Calculated properties

Q: What does r²SCAN give for Sc3RuIn3Si2 (P-62m)?
A: The resistivity times mean free path along worst axis is 38.5 ×10⁻¹⁶ Ω m².